Computed values

TaNb3Ni16Al4 [P-43m] | BEEF-vdW (remark: doubtful: it includes the strain energy of another functional's geometry) | energy of mixing from NbNi4Al and TaNi4Al in the F-43m structure -0.352 meV/atom